Calculated properties

amorphous SiO2 with 4.1 OH per nm², carrying the product of O-H* + Ru(C6H6)(chd) → O-Ru(C6H6)(chd·H)*, H2 adsorbed, 1.45 nm² cell, gas at 10 Pa
functional: transition-state theory on optB88-vdW//r2SCAN+rVV10
remark: not checked against measurements; one patch of a glass that a learned potential made; the precursor's own reaction is doubtful; the reference surface relaxed to a lower form; the slab has a lower form
log10 of the equilibrium site occupancy (fraction of sites) by the intact molecule at 250 °C, neglecting reactions: -8.0